Computed values

monoclinic HfO₂(1̄11) hydroxylated to 2.3 bridged and 2.3 terminal OH groups/nm², Cl atom (bonded to Ta, and to Hf of the surface; Cl-Ta 2.48 Å, Cl-surface Hf 2.62 Å) of intact adsorbed TaCl5, areal coverage of 0.76 per square nanometer by r2SCAN+rVV10 (remark: a bond of the surface opens) -> height above the adsorbate-free surface's top heavy atom 1.0 Å